[PBE0] monoclinic CsNaLiAlO3 (C2/m): calculated band gap = 5.5 eV
[HSE] tetragonal Pr2SeS2 (I-42d) (remark: 4f levels left out): calculated band gap = 2.5 eV
[HSE] orthorhombic MgZnSiO4 (Pnma): calculated band gap = 5.6 eV
[r²SCAN] tetragonal Zr2SiO6 (I4_1/a): calculated band gap = 4.4 eV
[HSE] tetragonal Be2SnSiP4 (I-4): calculated band gap = 1.6 eV
[r²SCAN] monoclinic SeS3 (P2_1): calculated band gap = 2.1 eV
[r²SCAN+rVV10] trigonal Cd3Sb2I6 (P-3m1): calculated band gap = 1.0 eV
[r²SCAN] hexagonal TaRu7 (P-6m2): calculated band gap = 0.0 eV
[HSEsol] Mg12Zn3GeSe16 (I-43m): calculated band gap = 2.2 eV
[r²SCAN+rVV10] Zn15GeF32 (Cmmm), no spin: calculated band gap = 3.0 eV
[HSE] monoclinic Li2Al2TiSi3O12 (P2_1): calculated band gap = 6.3 eV
[r²SCAN] ErWO4Cl (C2/m) (remark: 4f levels left out): calculated band gap = 3.6 eV
[HSE] orthorhombic MgBe3TeSe3 (Pmn2_1): calculated band gap = 3.6 eV
[r²SCAN+rVV10] Cs4Zr5O12 (P-3m1): calculated band gap = 3.8 eV
[HSE] tetragonal Cd5Sn3Ge2N10 (I-4): calculated band gap = 1.1 eV
[DD-r²SCANH with spin-orbit coupling] orthorhombic SnWO4: calculated band gap = 2.3 eV; vs measured: band gap = 1.7 eV (α, approximate)